Calculated properties

Calculations on Pt2Ni2GeSi3 (Pm) (-1% biaxial strain in the (010) plane) with GGA-PBE yield an atomic volume of 14.1 Å^3/atom.